dimanganese boride (Mn2B) [P6_222] | r2SCAN meta-GGA | net moment 0.00 μB per atom
BeCs2P2Rb2 [R-3m] | r²SCAN+rVV10 | net moment 0.00 μB per atom
BaF3H [P4_2/mnm] | r²SCAN+rVV10 | net moment 0.00 μB per atom
Fe3Si4Zr2 [Cmce] | r2SCAN meta-GGA | net moment 0.24 μB per atom
B8NpPu [Cmmm] | r2SCAN meta-GGA | net moment 0.00 μB per atom
Ru4Sn4Ti3 [R-3m] | r2SCAN meta-GGA | net moment 0.00 μB per atom
Co4Fe2GaSi [P4/mmm] | r2SCAN meta-GGA | net moment 1.38 μB per atom
F10N2Na5V2 [P-1] | r²SCAN+U | net moment 0.05 μB per atom